{"compound": "nickel disilicide", "space_group": "Fm-3m", "system": "Al replacing Si (Al_{Si})", "method": "PBEsol on r2SCAN geometries", "remark": "not checked against measurements", "heat of solution of aluminum (references: bulk Al and bulk Si) [eV]": -0.62}